DFT results

| crystal | case | functional | result |
|---|---|---|---|
| transition state of the gas-phase ligand exchange Nb(N(CH3)2)5 + SiH2Cl2 → Nb(N(CH3)2)4Cl + SiH2ClN(CH3)2 | reaction path with 2S+1 = 1 | ωB97X-D3(BJ) | bond-breaking Nb···N distance 2.42 Å; Mayer bond order of the breaking Nb–N bond 0.39; bond-breaking Si···Cl distance 2.21 Å; Mayer bond order of the breaking Si–Cl bond 0.74; incipient Nb–Cl bond distance 2.74 Å; Nb–Cl Mayer bond order (forming bond) 0.55 |
| product complex of Nb(N(CH3)2)5 + N2H4 → Nb(N(CH3)2)4(NH2NH) + HN(CH3)2 (gas-phase protolysis) | spin singlet | ωB97X-D3(BJ) | d(Nb–N) for the bond broken by the reaction 2.44 Å; Nb-N Mayer bond order (bond broken by the reaction) 0.35; d(H–N) for the bond broken by the reaction 2.26 Å; H-N Mayer bond order (bond broken by the reaction) 0.00; Nb–N distance (bond formed in the reaction) 2.07 Å; MBO of the Nb–N bond that forms in the reaction 0.91 |